[DFT-HSE06] baddeleyite-type hafnium dioxide, (Y(Hf) + Ta(Hf)) complex, charge +1, spin 1/2, about C1 symmetry, nucleus: O with 1 Ta at 1.90 Å, 1 Hf at 2.18 Å and 1 Y at 2.21 Å, 2.88 Å from the atom with the most spin: smallest-magnitude principal value of the ¹⁷O hyperfine tensor = -0.16 MHz, principal component of A(¹⁷O) with the second-largest magnitude = -0.42 MHz, ¹⁷O HFC principal value Aii (greatest in magnitude) = -9.96 MHz, core contribution to the ¹⁷O Fermi contact term = 2.56 MHz
[DFT-HSE06] alpha-Al2O3 [R-3c], interstitial Rh, charge 0, spin 1/2, about C1 symmetry, nucleus: O with 4 Al at 1.82 to 2.20 Å and 1 Rh at 2.10 Å, 2.1 Å from the atom with the most spin: smallest-magnitude principal value of the ¹⁷O hyperfine tensor = -24.4 MHz, principal component of A(¹⁷O) with the second-largest magnitude = -25.1 MHz, ¹⁷O HFC principal value Aii (greatest in magnitude) = -55.8 MHz, core contribution to the ¹⁷O Fermi contact term = 7.39 MHz
[DFT-HSE06] HfZrO4 (HZO) [Pc], Fe(Hf), polar orthorhombic phase, Hf and Zr in alternate (001) planes, charge +1, spin 5/2, about C1 symmetry, nucleus: O with 1 Fe at 1.86 Å and 2 Zr at 2.10 to 2.25 Å, 1.86 Å from the atom with the most spin (remark: a lower, rearranged state exists): smallest-magnitude principal value of the ¹⁷O hyperfine tensor = -0.43 MHz, principal component of A(¹⁷O) with the second-largest magnitude = -8.97 MHz, ¹⁷O HFC principal value Aii (greatest in magnitude) = -9.46 MHz, core contribution to the ¹⁷O Fermi contact term = 0.95 MHz